{"compound": "subsurface interstitial O under the Ru(10-11) surface", "system": "the most weakly bound atom of an adsorbed layer of 4.5 O atoms/nm² (3 per cell), with the others left on the surface, most stable site up to 2.15 Å deep", "method": "rev-vdW-DF2", "remark": "this method missed its lab check on pure metals", "E_rel with respect to O_ads [eV]": 2.70}
{"compound": "O at a subsurface interstitial site of the Si/Ti-terminated TiSi(210) surface", "system": "axes b < c < a, the most weakly bound atom of an adsorbed layer of 5.1 O atoms/nm² (5 per cell), with the others left on the surface, most stable site up to 2.15 Å deep", "method": "rev-vdW-DF2", "remark": "this method missed its lab check on pure metals", "E_rel with respect to O_ads [eV]": 1.17}